According to HSE06, Cs2SeS2 (Cmc21) has a calculated bandgap of 2.23 eV.